{"formula": "K2HfGeO5", "sg": "Cmcm, #63", "xc": "HSE06", "calculated direct band gap [eV]": 5.71}
{"formula": "SrCaNF", "sg": "Pmmn", "xc": "HSE06", "calculated direct band gap [eV]": 2.60, "calculated Eg^SOC [eV]": 2.57, "mass density [g/cm³]": 3.64, "energy relative to the most stable decomposition products [meV atom⁻¹]": 3}
{"formula": "WMoO6", "sg": "Pmn2_1, #31", "xc": "BEEF-vdW", "calculated direct band gap [eV]": 2.50}
{"formula": "copper indium telluride", "sg": "P2_12_12_1, #19", "xc": "r2SCAN+rVV10", "calculated direct band gap [eV]": 0.61, "expt.": "CuInTe2 (I-42d): band gap 0.96 eV"}
{"formula": "LaHfTaO6", "sg": "Pmn2_1, #31", "case": "no spin", "xc": "HSE06", "calculated direct band gap [eV]": 4.98, "mass density [g/cm³]": 8.20}
{"formula": "Cs2LiGaAs2", "sg": "Cmce", "xc": "HSE06+D3", "calculated direct band gap [eV]": 1.47, "calculated Eg^SOC [eV]": 1.34, "mass density [g/cm³]": 5.13, "energy relative to the most stable decomposition products [meV atom⁻¹]": -56}
{"formula": "ZnSc(PO4)(SO4)", "sg": "I-4m2, #119", "xc": "HSE06", "calculated direct band gap [eV]": 6.44}
{"formula": "BeZnSi2As4", "sg": "C2", "xc": "HSE06", "calculated direct band gap [eV]": 1.72, "calculated Eg^SOC [eV]": 1.62, "mass density [g/cm³]": 4.42, "energy relative to the most stable decomposition products [meV atom⁻¹]": 8}